Computed values

Q: What does r²SCAN+rVV10 give for the reaction Ge-S + HBr → Ge-Br + H-S of one molecule with one Ge-S bond in a-GeS2 (one representative site, d(Ge–S) = 2.21 Å, ∠Ge–S–Ge = 98°, attacked Ge bound to 4 S, leaving S to 2 Ge) (remark: not checked against measurements; a learned potential made the glass)?
A: The reactant complex energy with respect to the isolated molecule and the empty glass is 0.40 eV.